Compound & Space group & Case & Functional & Lattice parameter a [Å] & Length of lattice vector c [Å] & D$_{calc}$ [g/cc] & Mean nearest-neighbour distance [Å] & Smallest first-neighbour distance of sulfur [Å] & Largest S–ligand distance in the first coordination shell [Å] \\
\hline
In$_{4}$GeS$_{3}$ & I4/mmm, tetragonal & pressure: 0.5 GPa & r2SCAN meta-GGA & 5.609 & 11.18 & 5.934 & 2.785 & 2.794 & 2.821 \\